First-principles data

La on Zr's site next to Sc on Zr's site in monoclinic ZrO2 in P21/c (charge -1, spin 1/2, about C1 symmetry, nucleus: O with 1 O at 2.12 Å, 3 Zr at 2.18 to 2.21 Å and 1 Sc at 2.66 Å, 2.12 Å from the atom with the most spin) was studied in r2SCAN on HSE06 geometries (remark: this charge is never the stable one; in a test radical the isotropic part was over 25% off the all-electron value), where its isotropic ¹⁷O hyperfine coupling a equals -97.3 MHz and its axial ¹⁷O hyperfine coupling b (A∥ = a + 2b) equals -73.6 MHz.